Calculated properties

crystal; space group; method; result
Hf3Mo2Pd intermetallic; Cmmm; r²SCAN; "shortest Hf–Mo bond length 2.81 Å; shortest Hf–Pd bond length 2.87 Å"
Cs2LiCr(CN)6; Fm-3m; r²SCAN; "m*_DOS (electrons) 3.0 m_0; CB effective density of states at room temperature 1.3e+20 per cm³; gap to the next-higher conduction band in the same spin channel 0.10 eV; hole effective mass m_h* 6.1 m_0; valence-band density-of-states effective mass 5.8 m_0; hole effective density of states (Nv) at room temperature 3.5e+20 per cm³"
KMnF3; Pnma; r2SCAN+U shifted to the HSE06 gap; "direct absorption edge (α = 1 μm⁻¹) 6.32 eV; theoretical offset of the absorption onset above the band gap 1.10 eV; direct absorption edge (α = 10 μm⁻¹) 6.87 eV; direct contribution to the absorption coefficient at 589 nm 0.00 per μm; ideal solar cell efficiency for a 0.5 μm thick absorber with direct absorption only 0.0 %"
Sc8Ru2Au; Imm2; r²SCAN; theoretical band gap E_g 0.00 eV
thallium niobium bromide Tl2Nb3Br9; C2/m; r2SCAN+rVV10; "Pugh's ratio B/G 3.03; longitudinal wave velocity 2.30 km/s; shear sound velocity 1.10 km/s; mean sound speed 1.24 km/s; T_Debye 121 K; minimum lattice thermal conductivity 0.27 W m⁻¹ K⁻¹"
rubidium zinc vanadium fluoride Rb3Zn2VF9; P-3m1; r2SCAN+U; "convex hull distance ΔE_hull 1 meV/atom; ρ_calc 4.78 g/cm3"
CaGa6Al2; Immm; r²SCAN; "abs(C_Q) for Al 3.60 MHz; position of the highest-frequency peak in the aluminum NQR spectrum 1.08 MHz"
MnRu4Ga3 intermetallic; I4/mmm; r²SCAN; ΔE_f -0.34 eV/atom
C7H7Cl2CuNO; P-1; r2SCAN+rVV10; spontaneous magnetization 0.056 T
thallium cobalt indium fluoride TlCoInF6; C2/m; r2SCAN+U; m_e* 1.40 m_0
platinum gold bismuth antimonide Pt7AuBi2Sb2; I4/mmm; r²SCAN; Fermi-level density of states 0.54 per eV per atom
MgNiSn2 intermetallic; Cmmm; r²SCAN; "principal component of the electric field gradient at the magnesium site 2.83 ×10²¹ V/m²; EFG asymmetry parameter η at the Mg site 0.27; abs(C_Q) for Mg 13.6 MHz; position of the highest-frequency peak in the magnesium NQR spectrum 4.02 MHz; principal component of the electric field gradient at the nickel site -2.26 ×10²¹ V/m²; EFG asymmetry parameter η at the Ni site 0.24"
Mo2Pd3Pt2 intermetallic; C2/m; r²SCAN; D(E_F) with spin-orbit interaction 0.71 per eV per atom
C10H13BiCl2O2; P-1; r2SCAN+rVV10; "shear modulus 5.1 GPa; Young's modulus 13.4 GPa; Poisson's ratio (μ) 0.32; ρ_calc 2.45 g/cm3; hydrostatic bulk modulus 12.2 GPa; elastic anisotropy index Aᵁ 2.0"
AsC2Nb3; P63/mmc; r²SCAN; ρλ along the worst axis 11.0 ×10⁻¹⁶ Ω m²
calcium magnesium titanium oxide CaMg2Ti2O7; Cmc21; r²SCAN; "shortest Ti–O bond length 1.91 Å; shortest Mg–O bond length 1.98 Å; shortest Ca–O bond length 2.29 Å"
Cs2Mo2O5(HAsO4)2·H2O; P-1; r²SCAN; "number of 5p electrons per cesium atom in filled states 6.0; Cs 5p-band center vs. VBM (occupied states) -5.17 eV; number of 4d electrons per molybdenum atom in filled states 3.4; Mo 4d-band center vs. VBM (occupied states) -3.40 eV; number of 1s electrons per hydrogen atom in filled states 0.3; H 1s-band center vs. VBM (occupied states) -5.86 eV"
K2Au intermetallic; I4/mcm; r²SCAN; "width of the energy range where the principal components of Re ε differ in sign 0.09 eV; ⟨ε_2^inter⟩ (800–2500 nm) 8.5"
BaYMg6; P-6m2; r²SCAN; "optical dielectric constant (real part, 633 nm) -15; absorptive part ε_2 of the complex permittivity for 633 nm light 14"
Sr2SnSbS5; Cmc21; r2SCAN+rVV10; ρ_calc 4.23 g/cm3
Hf2AuIn intermetallic; P4/mmm; r²SCAN; D(E_F) with spin-orbit interaction 0.68 per eV per atom
lanthanum palladium beryllium nitride LaPdBeN; P4/nmm; r²SCAN; "abs(C_Q) for Be 1.11 MHz; position of the highest-frequency peak in the beryllium NQR spectrum 0.553 MHz; principal component of the electric field gradient at the nitrogen site -2.25 ×10²¹ V/m²; EFG asymmetry parameter η at the N site 0.00; abs(C_Q) for N 1.11 MHz; position of the highest-frequency peak in the nitrogen NQR spectrum 0.834 MHz"
Pd4InAl3 intermetallic; R3; r²SCAN; "color coordinate L* 76; CIE 1976 a* coordinate 5; color parameter b* -1; C* value in CIELAB color space 5"
mercury platinum oxide Hg2Pt3O8; R-3m; HSE; "theoretical minimum direct energy gap 2.21 eV; theoretical band gap with SOC 2.16 eV; theoretical SOC-corrected minimum direct gap 2.16 eV"